Simulation summary

* first transition state in the aqueous cleavage of the In-P bond of In(OH)2(H2O)-PH2 (a cluster model of InP) by acid hydrolysis with H3O⁺, 3 further explicit waters, etchant at 1 mol/L, hydrolysis; at this point: H transfer: B3LYP-D4/C-PCM In-P distance (bond to the leaving group) 2.518 Å, magnitude of the imaginary frequency 1028 cm-1
* first intermediate in HF-induced In–P bond rupture in water for an In(OH)2(H2O)–PH2 cluster representing InP, 3 further explicit waters, etchant at 1 mol/L, a path on which the metal first binds the new group; at this point: with the bond whole and no new group other than water on the metal: B3LYP-D4/C-PCM In-P distance (bond to the leaving group) 2.732 Å
* second reaction intermediate (IM2) in the aqueous-phase In–P scission of the InP model cluster InCl2(H2O)-PH2 by HF, 3 further explicit waters, etchant at 1 mol/L, a path on which the metal first binds the new group; at this point: with the bond whole and a new group other than water on the metal: B3LYP-D4/C-PCM In-P distance (bond to the leaving group) 2.686 Å, In-F distance (new bond) 2.094 Å, angle between the new bond and the bond to the leaving group 169 degrees
* intermediate in the aqueous cleavage of the In-P bond of In(OH)2(H2O)-PH2 (a cluster model of InP) by water, 2 further explicit waters, in pure water, hydrolysis; at this point: with the bond whole and no new group other than water on the metal: B3LYP-D4/C-PCM In-P distance (bond to the leaving group) 2.772 Å
* the intermediate in the aqueous cleavage of the In-P bond of InCl2(H2O)-PH2 (a cluster model of InP) by acid hydrolysis with H3O⁺, 3 further explicit waters, etchant at 1 mol/L, hydrolysis; at this point: with the bond whole and no new group other than water on the metal: B3LYP-D4/C-PCM In-P distance (bond to the leaving group) 2.673 Å
* TS2 structure for aqueous-phase In–P scission of InCl2(H2O)-PH2 (a molecular model of InP) by the OH⁻ anion, 3 further explicit waters, etchant at 1 mol/L, hydrolysis; at this point: In-P breaks: B3LYP-D4/C-PCM In-P distance (bond to the leaving group) 3.334 Å, magnitude of the imaginary frequency 46 cm-1
* third transition state in the aqueous oxidation of the In-P bond of In(OH)2(H2O)-PH2 (a cluster model of InP) by H2O2, 3 further explicit waters, etchant at 1 mol/L, multistep oxidation; at this point: In-O forms: B3LYP-D4/C-PCM In-P distance (bond to the leaving group) 2.534 Å, magnitude of the imaginary frequency 65 cm-1, In-O distance (forming bond) 3.051 Å, angle between the forming bond and the bond to the leaving group 86 degrees
* the second intermediate in the aqueous cleavage of the In-P bond of InCl2(H2O)-PH2 (a cluster model of InP) by H3PO4, 3 further explicit waters, etchant at 1 mol/L, a path on which the metal first binds the new group; at this point: with the bond whole and a new group other than water on the metal: B3LYP-D4/C-PCM In-P distance (bond to the leaving group) 2.677 Å
* second transition state in the aqueous oxidation of the In-P bond of InCl2(H2O)-PH2 (a cluster model of InP) by Br2, 3 further explicit waters, etchant at 1 mol/L, multistep oxidation; at this point: In-P breaks: B3LYP-D4/C-PCM (remark: the vibrations don't confirm a saddle) In-P distance (bond to the leaving group) 3.486 Å, magnitude of the imaginary frequency 24 cm-1
* first intermediate in the aqueous oxidation of the In-P bond of In(OH)2(H2O)-PH2 (a cluster model of InP) by H2O2 with H3O⁺, 3 further explicit waters, etchant at 1 mol/L, its parts already together, multistep oxidation; at this point: with the bond whole and no new group other than water on the metal after the oxidant has split: B3LYP-D4/C-PCM In-P distance (bond to the leaving group) 2.600 Å
* fourth intermediate in the aqueous oxidation of the In-P bond of In(OH)2(H2O)-PH2 (a cluster model of InP) by H2O2, 3 further explicit waters, etchant at 1 mol/L, multistep oxidation; at this point: with the bond whole and a new group other than water on the metal after the oxidant has split: B3LYP-D4/C-PCM In-P distance (bond to the leaving group) 2.550 Å
* InP model cluster InCl2(H2O)-PH2 at the first transition state of its indium–phosphorus bond cleavage by HBr in aqueous medium, 3 further explicit waters, etchant at 1 mol/L, its parts already together, a path on which the metal first binds the new group; at this point: In-Br forms: B3LYP-D4/C-PCM In-P distance (bond to the leaving group) 2.503 Å, magnitude of the imaginary frequency 42 cm-1, In-Br distance (forming bond) 3.297 Å, angle between the forming bond and the bond to the leaving group 82 degrees